the reaction CCC* → C2* + C* on Ru(10-15)
functional: harmonic transition-state theory on RPBE//rev-vdW-DF2
log10 k_f(200 °C) in s⁻¹: 2.8
log10 k_f(300 °C) in s⁻¹: 4.6
log10 k_f(400 °C) in s⁻¹: 5.8
log10 of the reverse reaction rate per site in s⁻¹ at unit coverages and 300 °C: -3.3

reaction MoH2Cp2* + H* → MoH2(Cp)* + CpH* on Mo(321)
functional: harmonic transition-state theory on rev-vdW-DF2
remark: this method missed its lab check on barriers; only an estimate, as no saddle converged
log10 of the site-normalized forward rate constant in s⁻¹ at unit coverages, 200 °C: -5.4
log10 of the site-normalized forward rate constant in s⁻¹ at unit coverages, 300 °C: -2.4
log10 of the site-normalized forward rate constant in s⁻¹ at unit coverages, 400 °C: -0.2
log10 of the reverse reaction rate per site in s⁻¹ at unit coverages and 300 °C: -6.7

the reaction AlH(CH3)F* → AlHF* + CH3* on Al/Rh-terminated RhAl(110)
functional: harmonic transition-state theory on r2SCAN+rVV10//rev-vdW-DF2
remark: the same calculation in rev-vdW-DF2 missed its lab check on barriers
log10 k_f(200 °C) in s⁻¹: 5.2
log10 k_f(300 °C) in s⁻¹: 6.5
log10 k_f(400 °C) in s⁻¹: 7.4
log10 of the reactive sticking coefficient at 300 °C: 0.0

CHCHCHCCH* → CHCHCHC* + CH* on Si-terminated CoSi2(111)
functional: harmonic transition-state theory on r2SCAN+rVV10//rev-vdW-DF2
remark: the same calculation in rev-vdW-DF2 missed its lab check on barriers; the surface itself rearranges
log10 k_f(200 °C) in s⁻¹: -11.1
log10 k_f(300 °C) in s⁻¹: -6.9
log10 k_f(400 °C) in s⁻¹: -3.9
log10 of the reverse reaction rate per site in s⁻¹ at unit coverages and 300 °C: 5.3

Br loss from SiHBr2* to give SiHBr* and Br* on the Si-terminated (10-11) facet of hexagonal-phase MoSi2
functional: harmonic transition-state theory on rev-vdW-DF2
remark: this method missed its lab check on barriers; the surface itself rearranges; an earlier saddle may be higher
log10 k_f(200 °C) in s⁻¹: 11.7
log10 k_f(300 °C) in s⁻¹: 11.9
log10 k_f(400 °C) in s⁻¹: 12.0
log10 of the reverse reaction rate per site in s⁻¹ at unit coverages and 300 °C: 6.1

surface reaction hfac(ads) + NH3(ads) → Hhfac(ads) + NH2(ads) on Ir(111), Hhfac: hexafluoroacetylacetone (enol), hfac: hexafluoroacetylacetonate
functional: harmonic transition-state theory on RPBE//rev-vdW-DF2
remark: a lower minimum lies just before the saddle
log10 of the site-normalized forward rate constant in s⁻¹ at unit coverages, 200 °C: 3.9
log10 of the site-normalized forward rate constant in s⁻¹ at unit coverages, 300 °C: 5.3
log10 of the site-normalized forward rate constant in s⁻¹ at unit coverages, 400 °C: 6.3

surface reaction C4(star, ad) → CCC(ad) + C(ad) on the Al-terminated Al3Ta(110) slab, star-C4: three bare carbon atoms around a fourth
functional: harmonic transition-state theory on rev-vdW-DF2
remark: this method missed its lab check on barriers
log10 k_f(200 °C) in s⁻¹: 1.6
log10 k_f(300 °C) in s⁻¹: 3.6
log10 k_f(400 °C) in s⁻¹: 5.1
log10 of the reverse reaction rate per site in s⁻¹ at unit coverages and 300 °C: -0.2

surface step SiF* + H* → HF* + Si* over Co/Si-terminated CoSi(100)
functional: harmonic transition-state theory on RPBE//rev-vdW-DF2
log10 of the site-normalized forward rate constant in s⁻¹ at unit coverages, 200 °C: -2.7
log10 of the site-normalized forward rate constant in s⁻¹ at unit coverages, 300 °C: 0.1
log10 of the site-normalized forward rate constant in s⁻¹ at unit coverages, 400 °C: 2.1
log10 of the reverse reaction rate per site in s⁻¹ at unit coverages and 300 °C: 8.7

CH3CCHN(CH3)CH3(ads) → CH3CCN(CH3)CH3(ads) + H(ads) on NiAl(110) with mixed Al/Ni termination
functional: harmonic transition-state theory on r2SCAN+rVV10//rev-vdW-DF2
remark: the same calculation in rev-vdW-DF2 missed its lab check on barriers
log10 k_f(200 °C) in s⁻¹: 7.6
log10 k_f(300 °C) in s⁻¹: 8.7
log10 k_f(400 °C) in s⁻¹: 9.4
log10 of the reverse reaction rate per site in s⁻¹ at unit coverages and 300 °C: 6.4

bond scission of adsorbed CH3N(C)CH2CCH2 that gives CH3N(C)CH2CCH* and H* on nickel (111)
functional: harmonic transition-state theory on optB88-vdW//rev-vdW-DF2
remark: the same calculation in rev-vdW-DF2 missed its lab check on barriers
log10 k_f(200 °C) in s⁻¹: 10.6
log10 k_f(300 °C) in s⁻¹: 11.0
log10 k_f(400 °C) in s⁻¹: 11.3
log10 of the reverse reaction rate per site in s⁻¹ at unit coverages and 300 °C: 4.4

dissociation of Ni(cyclo[CCHCHCHCH])(CH2CHCH2)* into Ni(CH2CHCH2)* and cyclo[CCHCHCHCH]* on the Si-terminated NiSi2(111) surface
functional: harmonic transition-state theory on optB88-vdW//rev-vdW-DF2
remark: the same calculation in rev-vdW-DF2 missed its lab check on barriers; the barrier may be far too high, as the path may not begin at the reactant's lowest pose
log10 k_f(200 °C) in s⁻¹: 9.0
log10 k_f(300 °C) in s⁻¹: 9.9
log10 k_f(400 °C) in s⁻¹: 10.6
log10 of the reverse reaction rate per site in s⁻¹ at unit coverages and 300 °C: 5.1

CH3CHCHC(ads) → CH2CHCHC(ads) + H(ads) on IrAl(110) with mixed Al/Ir termination
functional: harmonic transition-state theory on RPBE//rev-vdW-DF2
log10 k_f(200 °C) in s⁻¹: 9.6
log10 k_f(300 °C) in s⁻¹: 10.3
log10 k_f(400 °C) in s⁻¹: 10.8
log10 of the reverse reaction rate per site in s⁻¹ at unit coverages and 300 °C: 6.9

reaction Mo(NH)* → Mo* + NH* on Mo/N-terminated β-Mo2N(001)
functional: harmonic transition-state theory on optB88-vdW//rev-vdW-DF2
remark: the same calculation in rev-vdW-DF2 missed its lab check on barriers; the program warned about an electronic state; the saddle has no imaginary mode on a rigid slab; the barrier may be too low, as DFT didn't follow the whole path
log10 k_f(200 °C) in s⁻¹: 2.6
log10 k_f(300 °C) in s⁻¹: 4.2
log10 k_f(400 °C) in s⁻¹: 5.4

*CHOH → *HCO + *H on TaSi2(10-12) (Si-terminated)
functional: harmonic transition-state theory on RPBE//rev-vdW-DF2
remark: the surface itself rearranges
log10 k_f(200 °C) in s⁻¹: 9.4
log10 k_f(300 °C) in s⁻¹: 10.0
log10 k_f(400 °C) in s⁻¹: 10.5
log10 of the reverse reaction rate per site in s⁻¹ at unit coverages and 300 °C: 4.8

*C2H5 → *C2H4 + *H on Mo3Si(110) (Si-terminated)
functional: harmonic transition-state theory on optB88-vdW//rev-vdW-DF2
remark: the same calculation in rev-vdW-DF2 missed its lab check on barriers
log10 k_f(200 °C) in s⁻¹: 0.5
log10 k_f(300 °C) in s⁻¹: 2.5
log10 k_f(400 °C) in s⁻¹: 4.0
log10 of the reverse reaction rate per site in s⁻¹ at unit coverages and 300 °C: 9.6

RuO4* → RuO3* + O* step on ruthenium/silicon-terminated CsCl-type RuSi(110)
functional: harmonic transition-state theory on RPBE//rev-vdW-DF2
remark: the surface itself rearranges; a reactant or product has no intact minimum
log10 k_f(200 °C) in s⁻¹: 4.7
log10 k_f(300 °C) in s⁻¹: 6.2
log10 k_f(400 °C) in s⁻¹: 7.3
log10 of the reactive sticking coefficient at 300 °C: 0.0